Computed values

Within PBE0-1/3, Pt4SeS3O16 (Imm2) (remark: doubtful: the cell and its end members may not have kept one structure) is found to have a formation energy referenced to the Cmcm phases of PtSeO4 and PtSO4 of 2.001 meV/atom.